r²SCAN ΔSCF on r²SCAN+rVV10 geometries gives a surface Al atom (bonded to 6 Al, and to Cl of the adsorbate; 0.3 Å above the adsorbate-free surface's top heavy atom) beside the adsorbed product of the step MoCl5 → MoCl4* + Cl* on bare Al(111) (coverage 0.91 per nm²) (remark: its lab check passed, but had no case like this; the product may have lower forms) a core-level Al 2p3/2 binding energy (from the Fermi level, calibrated to one measured line) of 73.00 eV, a core-level Al 2p3/2 binding-energy shift (relative to the substrate's own line) of 0.35 eV, an initial-state part of the Al 2p3/2 shift (relative to the substrate's own line) of 0.24 eV and a final-state (screening) part of the Al 2p3/2 shift (relative to the substrate's own line) of 0.11 eV.
HSE06 predicts that N replacing O (N_O) in ferroelectric orthorhombic HfO₂ (in its lowest form at each charge) (remark: not checked against measurements) has a lowest principal value of the elastic dipole (positive if it expands the crystal) (charge +1, Fermi level at the valence band top) of 1.0 eV, a middle principal value of the elastic dipole (positive if it expands the crystal) (charge +1, Fermi level at the valence band top) of 8.1 eV and a highest principal value of the elastic dipole (positive if it expands the crystal) (charge +1, Fermi level at the valence band top) of 11.3 eV.